r2SCAN+rVV10 predicts that Al(100) (Fm-3m) grown on Ga2O3(100) (C2/m) (remark: this method failed a lab check: work of separation) has a work of separation of 0.643 J/m². r2SCAN+rVV10 gives RuO2(100) (P4_2/mnm) grown on CuScO2(10-10) (P6_3/mmc) (remark: this method failed a lab check: work of separation) a work of separation of 1.83 J/m². HSE06 + SOC predicts that the InGaAs (In content 87.5%)/InP heterojunction, (001) orientation, at the in-plane lattice constant of In0.625Al0.375As has an electron barrier from the first layer into the second of 0.459 eV, a hole barrier from the first layer into the second of 0.487 eV, a computed first layer's gap of 0.362 eV and a computed second layer's gap of 1.31 eV. r2SCAN+rVV10 with HSE06 band edges gives the TiSi2(010) (Cmcm)/InF3(01-12) (R-3c) interface, coincidence cell 4 (remark: this method failed a lab check: a barrier's change between two metals on one substrate) an electron barrier of 0.234 eV and a hole barrier of 6.20 eV.